* orthorhombic CdCu₂S₄Si (space group Pmn2₁, No. 31), under uniaxial strain of -1.5% in the [010] direction: r2SCAN meta-GGA total energy per atom referenced to zero strain 1.098 meV/atom, applied uniaxial stress (σ > 0 for tension) -1.222 GPa
* tetragonal Au₂InY₃ (space group P4/mmm, No. 123), under biaxial strain of -1% in the (100) plane: PET-OMat-S (machine-learned potential) total energy per atom referenced to zero strain 1.460 meV/atom, average in-plane stress (tensile positive) -0.972 GPa
* tetragonal B₂GeMgN₄ (space group I-42m, No. 121), under uniaxial strain of +2.4% in the [100] direction: rev-vdW-DF2 total energy per atom referenced to zero strain 3.529 meV/atom, applied uniaxial stress (σ > 0 for tension) 5.836 GPa
* monoclinic CuNbO₃ (space group C2/m, No. 12), under biaxial strain of +2% in the (001) plane: r2SCAN meta-GGA total energy per atom referenced to zero strain 3.454 meV/atom, average in-plane stress (tensile positive) 1.992 GPa
* Ta2Co (space group I4/mcm), +1% biaxial strain in the (110) plane: EAM (force field) total energy per atom referenced to zero strain 2.419 meV/atom, average in-plane stress (tensile positive) 2.443 GPa
* monoclinic ordered In₀.₇₅Ga₀.₂₅Se₀.₇₅S₀.₂₅ (space group Cm, No. 8), under uniaxial strain of +1% in the [001] direction: r2SCAN+D3(BJ) total energy per atom referenced to zero strain 0.587 meV/atom, applied uniaxial stress (σ > 0 for tension) 0.687 GPa
* 6H-SiC (space group P63mc), +1.6% biaxial strain in the (0001) plane: WC total energy per atom referenced to zero strain 9.379 meV/atom, average in-plane stress (tensile positive) 8.916 GPa
* open-framework silicon (Si24) (space group Cmcm, No. 63), under uniaxial strain of +0.8% in the [010] direction: BEEF-vdW total energy per atom referenced to zero strain 0.754 meV/atom, applied uniaxial stress (σ > 0 for tension) 1.406 GPa